We ran r2SCAN on a neutral tin vacancy (site 2 of 2) in Sn2Si6C7Ge (Cm) (32-atom cell, from the pure elements) and found that its defect formation enthalpy ΔHf is 3.8 eV.

When a neutral zinc vacancy (site 2 of 4) in Mg3Zn4S7 (Cm) (42-atom cell, from the pure elements) is calculated with r2SCAN, the defect formation enthalpy ΔHf is 4.9 eV.

When a neutral fluorine vacancy in Li2CrO2F (P-3m1) (24-atom cell, from the pure elements) is calculated with r2SCAN+rVV10 (remark: not the ground state), the defect formation enthalpy ΔHf is 7.4 eV.

We ran OFR2 on neutral hydrogen in an interstitial position in Sr2PtPd3 (R-3m) (24-atom cell, from the pure elements) (remark: doubtful: it includes the strain energy of another functional's geometry) and found that its defect formation enthalpy ΔHf is -0.1 eV.

We ran LDA on a neutral mercury vacancy in AgCuHgSnTe4 (I-4) (32-atom cell, from the pure elements) (remark: doubtful: it includes the strain energy of another functional's geometry) and found that its defect formation enthalpy ΔHf is 1.8 eV.

We ran PET-OMat-S (machine-learned potential) on a neutral tellurium vacancy (site 4 of 4) in MgCd7Te8 (Fmm2) (32-atom cell, from the pure elements) and found that its defect formation enthalpy ΔHf is 2.7 eV.

We ran r2SCAN on a neutral In vacancy (site 1 of 3) in In3Ga5Se6S2 (P3m1) (48-atom cell, from the pure elements) (remark: doubtful: it includes the strain energy of another functional's geometry) and found that its defect formation enthalpy ΔHf is 2.3 eV.

When a neutral Fe vacancy (6-fold site) in GdFe5 (P6/mmm) (36-atom cell, Fe-rich) is calculated with PBEsol, the defect formation enthalpy ΔHf is 1.8 eV.

When neutral interstitial sodium in NaSr4B3N6 (Im-3m) (28-atom cell, from the pure elements) is calculated with r2SCAN, the defect formation enthalpy ΔHf is 3.9 eV.

We ran WC on a neutral La interstitial in La6Ge2Te3S (P-1) (36-atom cell, from the pure elements) (remark: doubtful: it includes the strain energy of another functional's geometry) and found that its defect formation enthalpy ΔHf is 3.1 eV.

When a neutral H interstitial in Ca4ZnSn2 (R-3m) (28-atom cell, from the pure elements) is calculated with AM05 (remark: doubtful: it includes the strain energy of another functional's geometry), the defect formation enthalpy ΔHf is 0.2 eV.

We ran LDA on a neutral thallium-on-cesium antisite defect in CsMgTlF4 (I4mm) (35-atom cell, from the pure elements) and found that its defect formation enthalpy ΔHf is 2.6 eV.